SevenNet-l3i5 (machine-learned potential) predicts that VZr2HfN2 (space group Amm2) (remark: without LO-TO splitting) has an ω_max(Γ) of 590 1/cm.